DFT results

1. h-BN (P63/mmc), Al on B's site next to N on B's site, at the measured lattice, charge +2, C1 symmetry: DFT-HSE06 ⟨d(N–N)⟩ over 2 N neighbors of the defect N 1.315 Å